Simulation summary

Formula	Space group	Theory	Calculated energy band gap [eV]
MgGa2GeN4	Pmn21	DD-r2SCANH with spin-orbit coupling	4.26
ZnHfF<sub>6</sub> (zinc hafnium fluoride)	Fm-3m, No. 225	PBE0	9.42